First-principles data

C_Si + F near the 4H-SiC/SiO2 interface (polar faces), distance from interface 1 0.8 Å, within 4H-SiC, (0001) Si-face in contact with SiO2 / DFT (r2SCAN) (remark: one site in one model; one charge is only metastable; the same calculation in HSE06 missed its lab check) / transition level above valence band of 4H-SiC (0/-1): 3.62 eV
interstitial C near the interface of Al2O3 on 4H-SiC(0001), 3.6 Å into the 4H-SiC from interface 2, the C face, (000-1), of 4H-SiC against Al2O3, bonded to 1 C + 3 Si at charge +2, bonded to 1 C + 3 Si at charge -2 / HISS (remark: one site in one model; includes a wider rearrangement of the stack; not converged with the cell's size; the same calculation in HSE06 missed its lab check) / transition level above valence band of 4H-SiC (-1/-2): 2.84 eV